Simulation summary

| Crystal | Space group | Case | Method | Remark | Result |
|---|---|---|---|---|---|
| NH2 on the (001) face of fluorinated monoclinic ZrO2 with 7.5 bridging F/nm² | - | molecularly adsorbed at 0.93 per nm² | r2SCAN+rVV10 | - | shortest interfacial N-Zr bond, adsorbate N to substrate Zr 2.35 Å; minimum H-bond length, adsorbate N-H···O (H···acceptor distance) 2.21 Å; maximum change in N–H bond length upon adsorption -0.006 Å |
| clean (100) surface of TiN | - | surface Ti atom (bonded to 5 N, and to C of the adsorbate; 0.2 Å above the adsorbate-free surface's top heavy atom) beside the adsorbed product of the step AlMe2Cl → AlMeCl* + Me*, coverage = 0.86/nm2 | r2SCAN ΔSCF on r2SCAN+rVV10 geometries | its lab check passed, but had no case like this; the program warned about the relaxation's electronic state; the product may have lower forms | binding energy offset of the titanium 2p3/2 photoemission peak from the substrate's own peak 0.44 eV; initial-state part of BE(Ti 2p3/2) − BE(substrate Ti 2p3/2) 0.36 eV; core-hole screening contribution to the Ti 2p3/2 BE shift relative to the substrate signal 0.08 eV |
| ligand-exchange pathway from TaI5 + BCl3 to TaClI4 + BCl2I in the gas phase | - | - | ωB97X-D3(BJ) | - | d(Ta-I) for the reacting bond of reactant 1 2.61 Å; Mayer bond order in reactant 1 of the Ta–I bond involved in the reaction 1.26; Hirshfeld charge of Ta in the first reactant 0.34 e; R_B–Cl (reacting bond in reactant 2) 1.74 Å; B–Cl Mayer bond order in the second reactant (reacting bond) 1.33; Hirshfeld charge of the boron atom in the second reactant 0.16 e |
| the reaction SiH3CH3* → CH3* + SiH3* on Ni/Si-terminated NiSi(111) precovered with 1.9 dmap per nm² | - | 1.54 nm² cell, dmap: 1-dimethylamino-2-propoxide | r2SCAN+rVV10//rev-vdW-DF2 | the same calculation in rev-vdW-DF2 missed its lab check on clean surfaces' barriers; an adsorbed state may be short-lived; the layer has a lower arrangement that the search missed; a lower path, on which other bonds change too, may exist | reaction barrier measured from the adsorbed reactant 1.61 eV |
| zinc-blende CdTe | F-43m | Cd on Te's site, charge +2 | r²SCAN | such values missed their lab check, which had only other elements | Cd 3d EB(defective) − EB(pristine) in the initial-state picture for an atom 0.0 Å from the defect centre 0.91 eV; Cd 3d ΔBE (initial state, defective minus perfect crystal, 3-atom average at 3.3 Å from the defect center) 0.89 eV; Cd 3d EB(defective) − EB(pristine) in the initial-state picture for an atom 3.4 Å from the defect centre 0.90 eV; Te 3d ΔBE (initial state, defective minus perfect crystal, 3-atom average at 4.6 Å from the defect center) 0.59 eV; Te 3d ΔBE (initial state, defective minus perfect crystal, 8-atom average at 4.7 Å from the defect center) 0.60 eV |
| a-In–Ga–Zn–O with cation ratio In:Ga:Zn = 10:1:1 | - | In atom (bonded to 5 O; 3.69 Å from the defect) at interstitial H (charge -1; as H on metal; nearest metals Zn at 1.9 Å, Ga at 2.0 Å, In at 2.1 Å, In at 3.1 Å and In at 3.1 Å) | LAK on r2SCAN geometries | such values missed their lab check, which had only other elements; a learned potential made the glass; usually not the lowest form at this charge | C_Q (e²qQ/h) of ¹¹⁵In 145 MHz |
| cleavage of AlCl3* into AlCl2* and Cl* on RhAl(110) with Al/Rh termination and 5.9 preadsorbed Cl per nm² | - | cell cross-section 1.01 nm^2 | rev-vdW-DF2 | this method missed its lab check on clean surfaces' barriers; the saddle has no imaginary mode on a rigid slab; the layer rearranges into a higher form than its reference, and a lower one may exist | ΔΔE_TS (covered − clean, each vs. gas phase) 1.36 eV |
| Rh(acac)(CO)2* → Rh(acac)(CO)* + CO* on Rh(211)/NH (7.9 NH per nm²) | - | 1.78 nm² cell, acac: acetylacetonate | rev-vdW-DF2 | this method missed its lab check on clean surfaces' barriers; the barrier may be too high, as the path starts above the reactants' lowest state; the layer rearranges into a higher form than its reference, and a lower one may exist | reaction barrier measured from the adsorbed reactant 0.41 eV; apparent activation energy relative to the gas-phase reactant -1.43 eV |